{"formula": "In2PAs", "sg": "P-6m2", "case": "(11-20) surface, 9.7 Å film", "xc": "HSE06", "work function [eV]": 5.32}
{"formula": "Ru2Co", "sg": "P-6m2", "case": "(11-20) surface plane, 4.0 Å thick film", "xc": "HSE06", "work function [eV]": 4.21}
{"formula": "Nb5Mo", "sg": "Cmmm", "case": "(010) surface, 6.8 Å film", "xc": "LDA", "work function [eV]": 4.37}
{"formula": "MoIr3", "sg": "P63/mmc", "case": "(0001) surface, 6.6 Å film", "xc": "r2SCAN+SOC", "work function [eV]": 5.40}
{"formula": "ScTa2Ru", "sg": "Immm", "case": "(010) surface plane, 6.7 Å thick film", "xc": "r2SCAN+SOC", "work function [eV]": 4.47}
{"formula": "Hf2Ir", "sg": "I4/mmm", "case": "(001) surface, 5.2 Å film", "xc": "HSE06", "work function [eV]": 3.76}
{"formula": "MnFe2Ni3", "sg": "Amm2", "case": "(010) surface plane, 5.2 Å thick film", "xc": "PBEsol", "work function [eV]": 4.64}
{"formula": "La3As2S", "sg": "Immm", "case": "(100) surface plane, 8.5 Å thick film", "xc": "HSE06", "work function [eV]": 2.76}